Relaxed structures from a DFT study of Co substituting for Al at the Σ7 (321)[-111] symmetric tilt grain boundary in CsCl-type RuAl

They can include metastable forms and reference structures, such as a clean host or a free molecule. Learned potentials proposed many of the starting structures, and made any amorphous part.

A periodic cell (Al89CoRu90, net moment 3.7 μB), relaxed in r2SCAN with the first 24 atoms held:
180
Lattice="8.6113 -6.4441 0 6.889 6.4441 0 0 0 24.3946" pbc="T T T"
Ru 3.424 -1.049 1.202
Ru 8.591 -1.049 1.202
Ru 13.757 -1.049 1.202
Al 6.037 -1.088 1.291
Al 11.203 -1.088 1.291
Al 7.759 5.356 1.291
Al 5.936 -0.895 22.916
Al 11.103 -0.895 22.916
Al 7.659 5.549 22.916
Ru 3.324 -0.909 22.984
Ru 8.491 -0.909 22.984
Ru 13.658 -0.909 22.984
Al 4.276 -3.051 24.081
Al 9.443 -3.051 24.081
Al 5.999 3.393 24.081
Ru 6.864 -3.088 24.207
Ru 12.03 -3.088 24.207
Ru 8.586 3.356 24.207
Al 7.646 -5.486 24.324
Al 4.201 0.958 24.324
Al 9.368 0.958 24.324
Ru 1.652 1.001 24.379
Ru 6.818 1.001 24.379
Ru 11.985 1.001 24.379
Ru 8.755 -5.13 2.076
Ru 5.311 1.315 2.077
Ru 10.477 1.315 2.076
Al 2.76 1.31 2.185
Al 7.926 1.311 2.185
Al 13.093 1.31 2.185
Ru 5.093 -2.877 2.71
Ru 10.259 -2.879 2.708
Ru 6.815 3.567 2.711
Al 7.68 -2.847 2.759
Al 4.237 3.598 2.764
Al 9.403 3.598 2.764
Ru 1.733 -0.542 3.624
Al 4.327 -0.542 3.636
Ru 6.899 -0.541 3.623
Al 9.494 -0.542 3.633
Ru 12.067 -0.541 3.623
Al 14.662 -0.542 3.638
Ru 6.952 -4.656 4.463
Al 9.543 -4.672 4.488
Ru 3.508 1.786 4.463
Al 6.098 1.775 4.49
Ru 8.675 1.788 4.465
Al 11.266 1.776 4.488
Ru 3.443 -2.378 5.182
Al 6.011 -2.383 5.167
Ru 8.609 -2.378 5.175
Al 11.176 -2.385 5.161
Ru 5.165 4.068 5.184
Al 7.732 4.062 5.169
Al 2.608 -0.073 6.014
Ru 5.193 -0.072 6.016
Al 7.776 -0.072 6.016
Ru 10.361 -0.07 6.01
Al 12.945 -0.069 6.015
Ru 6.914 6.374 6.019
Al 7.816 -4.202 6.866
Ru 10.385 -4.21 6.852
Al 4.371 2.24 6.863
Ru 6.943 2.235 6.857
Al 9.538 2.239 6.867
Ru 12.109 2.238 6.856
Al 9.469 -1.914 7.544
Al 4.308 -1.913 7.565
Ru 6.897 -1.923 7.58
Ru 12.059 -1.92 7.571
Al 6.032 4.537 7.566
Ru 8.623 4.521 7.58
Al 0.882 0.38 8.405
Ru 3.477 0.391 8.402
Al 6.054 0.376 8.399
Ru 8.653 0.386 8.41
Al 11.218 0.382 8.39
Ru 13.807 0.402 8.412
Al 11.322 -3.725 9.242
Al 6.153 -3.721 9.261
Ru 8.727 -3.71 9.297
Ru 5.281 2.717 9.283
Al 7.877 2.726 9.253
Ru 10.45 2.712 9.297
Al 2.512 -1.469 9.907
Al 7.682 -1.462 9.908
Al 12.847 -1.478 9.886
Ru 5.121 -1.483 9.979
Ru 10.299 -1.485 9.983
Ru 6.844 4.959 9.985
Al 7.824 -5.525 10.719
Al 4.386 0.926 10.714
Al 9.543 0.936 10.73
Ru 12.139 0.915 10.832
Ru 1.819 0.957 10.792
Ru 6.984 0.953 10.79
Al 9.486 -3.361 11.997
Ru 3.455 3.115 12.013
Al 6.056 3.106 11.982
Ru 8.625 3.124 12.047
Al 11.212 3.096 11.962
Ru 6.894 -3.342 12.05
Ru 8.689 -0.954 12.145
Co 11.198 -0.953 12.148
Ru 13.705 -0.955 12.144
Al 6.108 -0.934 12.12
Al 7.793 5.525 12.125
Ru 3.481 -0.95 12.157
Ru 1.768 1.05 13.406
Ru 6.929 1.045 13.406
Ru 12.091 1.024 13.372
Al 7.774 -5.402 13.49
Al 4.33 1.072 13.486
Al 9.486 1.061 13.476
Ru 5.04 -1.343 14.265
Al 7.598 -1.326 14.345
Ru 10.212 -1.345 14.292
Ru 6.763 5.091 14.264
Al 2.42 -1.335 14.359
Al 12.755 -1.335 14.368
Ru 8.697 -3.567 14.896
Ru 5.246 2.866 14.911
Ru 10.417 2.853 14.896
Al 6.112 -3.602 14.958
Al 11.276 -3.612 14.977
Al 7.833 2.835 14.961
Al 0.838 0.527 15.82
Ru 3.435 0.528 15.813
Al 6.01 0.527 15.822
Ru 8.611 0.523 15.81
Al 11.177 0.537 15.839
Ru 13.764 0.538 15.805
Ru 6.833 -1.785 16.644
Al 4.242 -1.779 16.675
Al 9.402 -1.781 16.71
Ru 11.995 -1.783 16.655
Al 5.967 4.672 16.678
Ru 8.557 4.655 16.651
Al 7.761 -4.059 17.355
Ru 10.328 -4.072 17.376
Al 4.316 2.383 17.358
Ru 6.885 2.374 17.37
Al 9.485 2.38 17.354
Ru 12.052 2.378 17.373
Ru 8.58 -6.365 18.205
Al 2.554 0.075 18.205
Ru 5.137 0.077 18.206
Al 7.722 0.076 18.205
Ru 10.305 0.079 18.216
Al 12.891 0.079 18.205
Ru 3.386 -2.23 19.045
Al 5.958 -2.23 19.043
Al 11.123 -2.234 19.05
Ru 5.108 4.215 19.045
Al 7.679 4.212 19.044
Ru 8.55 -2.232 19.056
Ru 6.875 -4.508 19.769
Al 9.464 -4.524 19.763
Ru 3.431 1.933 19.769
Al 6.019 1.922 19.759
Ru 8.597 1.935 19.767
Al 11.187 1.924 19.763
Ru 1.678 -0.383 20.592
Al 4.27 -0.364 20.593
Ru 6.844 -0.381 20.592
Al 9.436 -0.363 20.597
Ru 12.012 -0.381 20.592
Al 14.604 -0.364 20.592
Al 4.181 3.738 21.449
Al 9.348 3.738 21.449
Ru 5.056 -2.693 21.469
Al 7.624 -2.707 21.456
Ru 10.223 -2.694 21.471
Ru 6.778 3.751 21.468
Al 2.627 1.488 22.094
Al 7.793 1.489 22.093
Al 12.96 1.488 22.094
Ru 8.636 -4.946 22.177
Ru 5.192 1.5 22.176
Ru 10.358 1.5 22.176

A periodic cell (Al89CoRu90, net moment 3.8 μB), relaxed in r2SCAN with the first 24 atoms held:
180
Lattice="8.6113 -6.4441 0 6.889 6.4441 0 0 0 24.3946" pbc="T T T"
Ru 3.424 -1.049 1.202
Ru 8.591 -1.049 1.202
Ru 13.757 -1.049 1.202
Al 6.037 -1.088 1.291
Al 11.203 -1.088 1.291
Al 7.759 5.356 1.291
Al 5.936 -0.895 22.916
Al 11.103 -0.895 22.916
Al 7.659 5.549 22.916
Ru 3.324 -0.909 22.984
Ru 8.491 -0.909 22.984
Ru 13.658 -0.909 22.984
Al 4.276 -3.051 24.081
Al 9.443 -3.051 24.081
Al 5.999 3.393 24.081
Ru 6.864 -3.088 24.207
Ru 12.03 -3.088 24.207
Ru 8.586 3.356 24.207
Al 7.646 -5.486 24.324
Al 4.201 0.958 24.324
Al 9.368 0.958 24.324
Ru 1.652 1.001 24.379
Ru 6.818 1.001 24.379
Ru 11.985 1.001 24.379
Ru 8.756 -5.122 2.076
Ru 5.31 1.321 2.075
Ru 10.477 1.32 2.077
Al 2.76 1.318 2.185
Al 7.926 1.315 2.187
Al 13.094 1.318 2.184
Ru 5.089 -2.872 2.713
Ru 10.257 -2.87 2.714
Ru 6.812 3.573 2.711
Al 7.679 -2.838 2.768
Al 4.233 3.604 2.764
Al 9.4 3.603 2.766
Ru 1.732 -0.532 3.623
Al 4.326 -0.533 3.637
Ru 6.895 -0.533 3.627
Al 9.491 -0.533 3.641
Ru 12.063 -0.532 3.623
Al 14.66 -0.531 3.636
Al 9.544 -4.657 4.491
Ru 6.95 -4.646 4.466
Ru 3.506 1.798 4.466
Al 6.096 1.783 4.491
Ru 8.669 1.798 4.468
Al 11.262 1.784 4.492
Ru 3.44 -2.367 5.181
Al 6.009 -2.37 5.17
Ru 8.609 -2.369 5.189
Al 11.175 -2.374 5.171
Ru 5.163 4.078 5.177
Al 7.731 4.073 5.165
Al 2.612 -0.057 6.021
Ru 5.186 -0.054 6.021
Al 7.776 -0.059 6.021
Ru 10.36 -0.059 6.022
Al 12.944 -0.058 6.013
Ru 6.919 6.39 6.014
Al 7.821 -4.19 6.871
Ru 10.394 -4.203 6.868
Ru 12.109 2.249 6.857
Al 4.37 2.252 6.868
Ru 6.938 2.256 6.859
Al 9.537 2.251 6.871
Al 4.304 -1.896 7.548
Al 6.031 4.559 7.539
Ru 6.897 -1.913 7.584
Al 9.474 -1.9 7.563
Ru 12.07 -1.908 7.578
Ru 8.624 4.543 7.577
Al 0.882 0.387 8.405
Al 6.062 0.394 8.387
Ru 8.646 0.407 8.423
Al 11.218 0.395 8.401
Ru 13.811 0.41 8.408
Ru 3.497 0.419 8.47
Al 7.894 2.732 9.242
Al 6.161 -3.703 9.258
Ru 8.733 -3.715 9.306
Al 11.334 -3.685 9.265
Ru 5.299 2.74 9.301
Ru 10.464 2.75 9.296
Al 2.474 -1.466 9.904
Al 7.658 -1.456 9.906
Al 12.821 -1.434 9.901
Ru 10.27 -1.459 9.976
Ru 5.084 -1.436 9.955
Ru 6.805 4.949 9.969
Al 7.805 -5.496 10.724
Al 9.534 0.969 10.728
Ru 1.834 0.983 10.794
Co 4.392 0.99 10.789
Ru 6.934 0.989 10.786
Ru 12.134 0.986 10.801
Al 9.472 -3.341 12.042
Ru 6.888 -3.323 12.066
Ru 3.471 -0.924 12.109
Al 6.08 -0.917 12.109
Ru 8.64 -0.93 12.133
Al 11.258 -0.915 12.117
Ru 13.807 -0.946 12.14
Ru 3.433 3.105 12.08
Al 6.027 3.091 12.104
Ru 8.609 3.108 12.074
Al 11.197 3.117 12.056
Al 7.81 5.519 12.108
Ru 1.76 1.032 13.406
Ru 6.942 1.026 13.416
Ru 12.097 1.04 13.412
Al 7.766 -5.396 13.494
Al 4.339 1.044 13.454
Al 9.497 1.046 13.497
Al 2.438 -1.352 14.337
Ru 5.05 -1.368 14.256
Ru 10.212 -1.371 14.257
Ru 6.772 5.082 14.26
Al 7.601 -1.351 14.35
Al 12.766 -1.344 14.356
Ru 8.686 -3.601 14.914
Ru 5.233 2.844 14.907
Ru 10.406 2.845 14.914
Al 6.106 -3.616 14.966
Al 11.272 -3.62 14.954
Al 7.823 2.828 14.961
Al 0.84 0.51 15.823
Ru 3.433 0.517 15.799
Al 6.003 0.511 15.817
Ru 8.597 0.519 15.816
Al 11.171 0.509 15.823
Ru 13.766 0.518 15.818
Ru 8.56 4.646 16.644
Al 4.246 -1.786 16.67
Ru 6.836 -1.798 16.65
Al 9.412 -1.786 16.672
Ru 12.001 -1.801 16.65
Al 5.968 4.655 16.669
Al 7.761 -4.073 17.361
Ru 10.329 -4.079 17.369
Al 4.315 2.367 17.355
Ru 6.882 2.364 17.37
Al 9.482 2.372 17.36
Ru 12.05 2.364 17.372
Ru 8.584 -6.379 18.207
Al 2.558 0.068 18.198
Ru 5.138 0.067 18.204
Al 7.723 0.067 18.206
Ru 10.305 0.066 18.208
Al 12.89 0.066 18.206
Ru 3.39 -2.236 19.043
Al 5.96 -2.242 19.045
Ru 8.557 -2.237 19.044
Al 11.127 -2.242 19.046
Ru 5.113 4.205 19.042
Al 7.684 4.201 19.041
Ru 6.877 -4.517 19.769
Al 9.466 -4.529 19.759
Ru 3.432 1.926 19.766
Al 6.021 1.915 19.76
Ru 8.599 1.927 19.768
Al 11.188 1.916 19.761
Ru 1.679 -0.388 20.588
Al 4.271 -0.37 20.592
Ru 6.846 -0.387 20.59
Al 9.437 -0.371 20.594
Ru 12.012 -0.387 20.591
Al 14.604 -0.371 20.593
Al 7.628 -2.709 21.448
Al 4.184 3.735 21.447
Al 9.35 3.735 21.448
Ru 5.058 -2.697 21.469
Ru 10.226 -2.698 21.47
Ru 6.781 3.747 21.468
Al 2.627 1.484 22.092
Al 7.793 1.485 22.093
Al 12.96 1.485 22.094
Ru 8.637 -4.948 22.174
Ru 5.192 1.497 22.175
Ru 10.358 1.497 22.175

A periodic cell (Al89CoRu90, net moment 3.7 μB), relaxed in r2SCAN with the first 24 atoms held:
180
Lattice="8.6113 -6.4441 0 6.889 6.4441 0 0 0 24.3946" pbc="T T T"
Ru 3.424 -1.049 1.202
Ru 8.591 -1.049 1.202
Ru 13.757 -1.049 1.202
Al 6.037 -1.088 1.291
Al 11.203 -1.088 1.291
Al 7.759 5.356 1.291
Al 5.936 -0.895 22.916
Al 11.103 -0.895 22.916
Al 7.659 5.549 22.916
Ru 3.324 -0.909 22.984
Ru 8.491 -0.909 22.984
Ru 13.658 -0.909 22.984
Al 4.276 -3.051 24.081
Al 9.443 -3.051 24.081
Al 5.999 3.393 24.081
Ru 6.864 -3.088 24.207
Ru 12.03 -3.088 24.207
Ru 8.586 3.356 24.207
Al 7.646 -5.486 24.324
Al 4.201 0.958 24.324
Al 9.368 0.958 24.324
Ru 1.652 1.001 24.379
Ru 6.818 1.001 24.379
Ru 11.985 1.001 24.379
Ru 8.755 -5.129 2.077
Ru 5.31 1.315 2.077
Ru 10.477 1.316 2.076
Al 2.759 1.309 2.186
Al 7.926 1.311 2.185
Al 13.093 1.311 2.185
Ru 5.092 -2.877 2.71
Ru 10.258 -2.878 2.709
Ru 6.814 3.566 2.71
Al 7.68 -2.846 2.765
Al 4.236 3.598 2.764
Al 9.403 3.599 2.765
Ru 1.732 -0.541 3.626
Al 4.327 -0.542 3.637
Ru 6.899 -0.541 3.624
Al 9.494 -0.542 3.635
Ru 12.065 -0.541 3.623
Al 14.66 -0.543 3.635
Ru 6.951 -4.657 4.464
Al 9.541 -4.669 4.49
Ru 3.506 1.786 4.466
Al 6.096 1.774 4.49
Ru 8.673 1.787 4.464
Al 11.264 1.776 4.489
Ru 3.443 -2.376 5.183
Al 6.01 -2.384 5.167
Ru 8.61 -2.376 5.182
Al 11.176 -2.385 5.165
Ru 5.165 4.066 5.182
Al 7.732 4.059 5.167
Al 2.61 -0.07 6.023
Ru 5.191 -0.071 6.019
Al 7.774 -0.071 6.016
Ru 10.358 -0.072 6.015
Al 12.941 -0.072 6.014
Ru 6.915 6.372 6.015
Al 7.813 -4.204 6.862
Ru 10.384 -4.207 6.858
Al 4.367 2.236 6.867
Ru 6.938 2.237 6.857
Al 9.535 2.24 6.863
Ru 12.106 2.237 6.856
Al 4.306 -1.909 7.568
Ru 6.896 -1.922 7.578
Al 9.471 -1.909 7.567
Ru 12.061 -1.926 7.576
Al 6.027 4.534 7.563
Ru 8.619 4.52 7.581
Al 0.881 0.376 8.397
Ru 3.476 0.394 8.422
Al 6.047 0.38 8.407
Ru 8.639 0.396 8.407
Al 11.213 0.375 8.399
Ru 13.806 0.395 8.403
Al 6.146 -3.716 9.254
Ru 8.716 -3.727 9.285
Al 11.313 -3.718 9.262
Ru 5.268 2.72 9.286
Al 7.865 2.725 9.259
Ru 10.439 2.717 9.286
Al 2.508 -1.475 9.915
Al 7.675 -1.47 9.908
Al 12.838 -1.465 9.901
Ru 5.118 -1.48 9.983
Ru 10.282 -1.484 9.984
Ru 6.837 4.964 9.977
Al 7.81 -5.512 10.718
Al 9.542 0.93 10.722
Ru 1.806 0.947 10.791
Al 4.387 0.942 10.758
Ru 6.988 0.94 10.792
Ru 12.14 0.957 10.792
Al 6.035 3.081 11.937
Ru 6.895 -3.332 12.045
Al 9.48 -3.35 11.953
Ru 3.445 3.09 12.027
Al 11.2 3.116 11.96
Al 6.07 -0.929 12.141
Al 11.26 -0.933 12.126
Ru 8.613 3.1 12.057
Al 7.807 5.511 12.13
Ru 13.81 -0.956 12.152
Ru 3.462 -0.927 12.165
Ru 8.637 -0.949 12.165
Ru 1.792 1.058 13.402
Co 4.356 1.072 13.422
Ru 6.889 1.053 13.421
Ru 12.091 1.055 13.398
Al 7.765 -5.391 13.487
Al 9.49 1.07 13.487
Ru 5.028 -1.322 14.311
Ru 10.205 -1.338 14.275
Ru 6.745 5.067 14.279
Al 2.413 -1.346 14.351
Al 7.587 -1.336 14.362
Al 12.756 -1.316 14.362
Ru 8.699 -3.589 14.895
Al 11.291 -3.59 14.949
Ru 5.263 2.86 14.898
Ru 10.431 2.874 14.903
Al 6.119 -3.611 14.958
Al 7.849 2.829 14.971
Al 0.844 0.521 15.818
Ru 3.458 0.54 15.755
Al 6.022 0.53 15.843
Ru 8.607 0.53 15.805
Al 11.179 0.531 15.825
Ru 13.773 0.531 15.816
Al 4.242 -1.776 16.697
Ru 6.836 -1.792 16.65
Al 9.414 -1.781 16.679
Ru 12.009 -1.786 16.652
Al 5.97 4.677 16.697
Ru 8.564 4.664 16.65
Al 7.77 -4.062 17.355
Ru 10.339 -4.077 17.361
Al 4.319 2.381 17.357
Ru 6.886 2.383 17.37
Al 9.487 2.381 17.355
Ru 12.056 2.375 17.373
Ru 8.59 -6.363 18.209
Al 2.561 0.077 18.201
Ru 5.133 0.081 18.205
Al 7.725 0.076 18.204
Ru 10.307 0.076 18.203
Al 12.893 0.077 18.209
Ru 3.388 -2.23 19.05
Al 5.959 -2.23 19.046
Ru 8.556 -2.232 19.042
Al 11.126 -2.234 19.043
Al 7.683 4.213 19.047
Ru 5.11 4.214 19.051
Ru 6.877 -4.509 19.768
Al 9.468 -4.519 19.76
Ru 3.432 1.935 19.767
Al 6.021 1.922 19.76
Ru 8.597 1.935 19.766
Al 11.187 1.922 19.76
Ru 1.68 -0.38 20.592
Al 4.271 -0.363 20.594
Ru 6.843 -0.381 20.59
Al 9.436 -0.364 20.59
Ru 12.011 -0.381 20.593
Al 14.605 -0.362 20.593
Al 7.627 -2.705 21.448
Ru 5.057 -2.694 21.47
Ru 10.224 -2.692 21.469
Al 4.181 3.738 21.451
Al 9.348 3.737 21.45
Ru 6.779 3.751 21.47
Al 2.628 1.49 22.093
Al 7.794 1.488 22.093
Al 12.962 1.489 22.094
Ru 8.638 -4.944 22.176
Ru 5.192 1.501 22.177
Ru 10.359 1.498 22.175

A periodic cell (Al89CoRu90, net moment 4.4 μB), relaxed in r2SCAN with the first 24 atoms held:
180
Lattice="8.6113 -6.4441 0 6.889 6.4441 0 0 0 24.3946" pbc="T T T"
Ru 3.424 -1.049 1.202
Ru 8.591 -1.049 1.202
Ru 13.757 -1.049 1.202
Al 6.037 -1.088 1.291
Al 11.203 -1.088 1.291
Al 7.759 5.356 1.291
Al 5.936 -0.895 22.916
Al 11.103 -0.895 22.916
Al 7.659 5.549 22.916
Ru 3.324 -0.909 22.984
Ru 8.491 -0.909 22.984
Ru 13.658 -0.909 22.984
Al 4.276 -3.051 24.081
Al 9.443 -3.051 24.081
Al 5.999 3.393 24.081
Ru 6.864 -3.088 24.207
Ru 12.03 -3.088 24.207
Ru 8.586 3.356 24.207
Al 7.646 -5.486 24.324
Al 4.201 0.958 24.324
Al 9.368 0.958 24.324
Ru 1.652 1.001 24.379
Ru 6.818 1.001 24.379
Ru 11.985 1.001 24.379
Ru 8.754 -5.132 2.077
Ru 5.31 1.312 2.076
Ru 10.476 1.311 2.077
Al 2.759 1.307 2.185
Al 7.926 1.306 2.186
Al 13.092 1.306 2.185
Ru 5.094 -2.882 2.707
Ru 10.26 -2.881 2.709
Ru 6.816 3.562 2.708
Al 7.682 -2.849 2.763
Al 4.238 3.595 2.762
Al 9.404 3.595 2.761
Ru 1.734 -0.546 3.623
Al 4.329 -0.547 3.635
Ru 6.9 -0.546 3.624
Al 9.495 -0.548 3.636
Ru 12.067 -0.547 3.624
Al 14.662 -0.548 3.634
Ru 6.953 -4.663 4.463
Al 9.544 -4.675 4.488
Ru 3.509 1.781 4.462
Al 6.099 1.769 4.488
Ru 8.677 1.781 4.463
Al 11.266 1.769 4.488
Ru 3.446 -2.384 5.18
Al 6.013 -2.39 5.166
Ru 8.612 -2.384 5.183
Al 11.179 -2.391 5.165
Ru 5.168 4.061 5.182
Al 7.734 4.053 5.163
Al 2.61 -0.078 6.011
Ru 5.195 -0.08 6.016
Al 7.777 -0.081 6.015
Ru 10.361 -0.079 6.016
Al 12.944 -0.078 6.015
Ru 6.916 6.365 6.014
Al 7.816 -4.213 6.863
Ru 10.387 -4.216 6.854
Al 4.371 2.232 6.859
Ru 6.942 2.228 6.854
Al 9.539 2.232 6.863
Ru 12.108 2.229 6.854
Al 4.309 -1.92 7.565
Ru 6.9 -1.934 7.581
Al 9.476 -1.921 7.567
Ru 12.066 -1.931 7.576
Al 6.033 4.525 7.567
Ru 8.622 4.513 7.573
Al 0.883 0.366 8.396
Ru 3.477 0.382 8.4
Al 6.054 0.366 8.401
Ru 8.645 0.384 8.404
Al 11.22 0.371 8.405
Ru 13.809 0.385 8.404
Al 6.147 -3.733 9.258
Ru 8.718 -3.742 9.286
Al 11.317 -3.73 9.253
Ru 5.275 2.703 9.275
Al 7.871 2.716 9.253
Ru 10.44 2.71 9.285
Al 2.513 -1.48 9.901
Al 7.691 -1.481 9.912
Al 12.859 -1.48 9.902
Ru 5.125 -1.493 9.98
Ru 10.293 -1.493 9.98
Ru 6.845 4.955 9.984
Al 7.817 -5.536 10.724
Al 4.383 0.913 10.714
Al 9.545 0.916 10.721
Ru 1.817 0.93 10.784
Ru 6.991 0.931 10.79
Ru 12.149 0.933 10.802
Al 9.491 -3.369 11.939
Al 6.049 3.079 11.916
Al 11.21 3.073 11.946
Ru 6.898 -3.345 12.043
Ru 3.464 3.081 11.997
Ru 8.621 3.111 12.038
Al 11.266 -0.956 12.133
Al 6.105 -0.937 12.128
Al 7.795 5.51 12.136
Ru 3.48 -0.971 12.159
Ru 8.665 -0.968 12.184
Ru 13.783 -0.979 12.178
Ru 1.764 1.047 13.398
Ru 12.109 1.039 13.416
Ru 6.909 1.058 13.417
Al 7.779 -5.378 13.485
Al 4.319 1.067 13.486
Al 9.478 1.077 13.483
Ru 5.033 -1.333 14.271
Ru 10.234 -1.33 14.291
Ru 6.745 5.117 14.296
Al 2.421 -1.316 14.367
Al 7.579 -1.316 14.371
Co 12.755 -1.326 14.357
Ru 8.689 -3.561 14.906
Al 11.281 -3.598 14.94
Ru 5.239 2.898 14.885
Ru 10.413 2.872 14.897
Al 6.107 -3.598 14.961
Al 7.828 2.849 14.964
Al 0.843 0.548 15.826
Ru 3.437 0.547 15.815
Al 6.005 0.532 15.83
Ru 8.604 0.538 15.811
Ru 13.753 0.509 15.795
Al 11.168 0.554 15.832
Ru 8.557 4.668 16.649
Al 4.241 -1.77 16.679
Ru 6.83 -1.782 16.656
Al 9.398 -1.767 16.689
Ru 11.997 -1.775 16.656
Al 5.97 4.667 16.691
Al 7.768 -4.052 17.357
Ru 10.34 -4.047 17.369
Al 4.323 2.388 17.36
Ru 6.885 2.378 17.368
Al 9.485 2.392 17.358
Ru 12.059 2.381 17.371
Ru 8.579 -6.353 18.2
Al 2.552 0.085 18.205
Ru 5.136 0.083 18.21
Al 7.723 0.082 18.207
Ru 10.31 0.077 18.206
Al 12.891 0.087 18.213
Ru 3.388 -2.225 19.043
Ru 5.104 4.22 19.042
Al 7.681 4.218 19.043
Al 5.957 -2.226 19.051
Ru 8.552 -2.224 19.05
Al 11.12 -2.229 19.066
Ru 6.874 -4.503 19.769
Al 9.463 -4.516 19.759
Ru 3.43 1.938 19.771
Al 6.019 1.928 19.759
Ru 8.596 1.938 19.766
Al 11.185 1.927 19.759
Ru 1.675 -0.375 20.59
Al 4.268 -0.361 20.594
Ru 6.844 -0.377 20.594
Al 9.436 -0.358 20.595
Ru 12.011 -0.375 20.596
Al 14.604 -0.358 20.589
Al 9.346 3.742 21.445
Ru 5.055 -2.691 21.472
Al 7.624 -2.704 21.452
Ru 10.221 -2.692 21.474
Al 4.18 3.74 21.451
Ru 6.775 3.755 21.464
Al 2.627 1.49 22.095
Al 7.794 1.494 22.094
Al 12.962 1.492 22.096
Ru 8.637 -4.943 22.177
Ru 5.192 1.501 22.176
Ru 10.358 1.503 22.177
